Computed values

1. Sc2Au2Cd3 (space group R-3m), -3.6% biaxial strain in the (0001) plane, other dimensions held: PET-MAD-S 1.6 (machine-learned potential) E(ε) − E(0) 37.49 meV per atom, mean biaxial stress (tension positive) -8.970 GPa
2. monoclinic Na1 O5 P1 Zr1 (space group C2/c), (001)-plane biaxial strain: +1.2%: MACE-MPA-0 (machine-learned potential) E(ε) − E(0) 1.792 meV per atom, mean biaxial stress (tension positive) 1.775 GPa
3. rhombohedral Al2 N1 P1 (space group R3m), +1.6% biaxial strain in (101̄0), no Poisson relaxation: PET-MAD-S 1.6+D3(BJ) (machine-learned potential) E(ε) − E(0) 7.671 meV per atom, mean biaxial stress (tension positive) 4.946 GPa
4. CrAu5 (space group Cmmm), -3.6% uniaxial strain along [010], other dimensions held: PET-OMat-S (machine-learned potential) E(ε) − E(0) 9.492 meV per atom, uniaxial stress (+ tensile, − compressive) -4.263 GPa
5. r-boron nitride (space group R3m), shear strain of +4.5% between the [11̄00] and [112̄0] directions: rVV10 E(ε) − E(0) 19.49 meV per atom, tangential stress 15.38 GPa
6. tetragonal ordered Mg₀.₅Zn₀.₅O (space group I4̄2d), (001)-plane biaxial strain: +0.75%: MACE-MPA-0 (machine-learned potential) E(ε) − E(0) 0.474 meV per atom, mean biaxial stress (tension positive) 0.818 GPa
7. Ba2PbZr3O9 (space group C2), +2.4% biaxial strain in the (100) plane: PET-OMat-S+D3(BJ) (machine-learned potential) E(ε) − E(0) 13.15 meV per atom, mean biaxial stress (tension positive) 5.610 GPa
8. hexagonal Fe1 Ga1 U1 (space group P6̄2m), +1.6% [0001] uniaxial strain: MACE-MPA-0 (machine-learned potential) E(ε) − E(0) 1.497 meV per atom, uniaxial stress (+ tensile, − compressive) 1.848 GPa
9. orthorhombic Al1 Co5 Ir1 Mo1 (space group Amm2), -1.5% biaxial strain in (100), no Poisson relaxation: DFT (PBEsol) E(ε) − E(0) 11.13 meV per atom, mean biaxial stress (tension positive) -10.44 GPa
10. rhombohedral ordered PbS₀.₂₅Te₀.₇₅ (space group R3̄m), (0001)-plane biaxial strain: -1.5%: GFN1-xTB (tight binding) E(ε) − E(0) 3.192 meV per atom, mean biaxial stress (tension positive) -1.189 GPa
11. Ba2In2O5 (space group Ima2), +2% uniaxial strain along [010], other dimensions held: r2SCAN meta-GGA E(ε) − E(0) 2.770 meV per atom, uniaxial stress (+ tensile, − compressive) 2.959 GPa
12. In3AsS3 (space group Cm), -1.5% biaxial strain in the (010) plane: MACE-MPA-0 (machine-learned potential) E(ε) − E(0) 2.419 meV per atom, mean biaxial stress (tension positive) -0.907 GPa
13. tetragonal Li10 O9 Zn4 (space group P4₂/nmc), +1.5% biaxial strain in (001), no Poisson relaxation: PET-OMat-S (machine-learned potential) E(ε) − E(0) 3.042 meV per atom, mean biaxial stress (tension positive) 3.211 GPa
14. rhombohedral ordered HgSe₀.₈Te₀.₂ (space group R3m), (0001)-plane biaxial strain: -3%: AM05 E(ε) − E(0) 12.89 meV per atom, mean biaxial stress (tension positive) -2.306 GPa
15. rhombohedral Ag1 Pd4 (space group R3̄m), uniaxial ε_[112̄0] = +2%, ε_⊥ = 0: EAM (force field) E(ε) − E(0) 4.163 meV per atom, uniaxial stress (+ tensile, − compressive) 4.187 GPa
16. monoclinic C₁₄H₈Se₂ (space group P2₁/c), (100)-plane biaxial strain: +1%: rVV10 E(ε) − E(0) 0.190 meV per atom, mean biaxial stress (tension positive) 0.228 GPa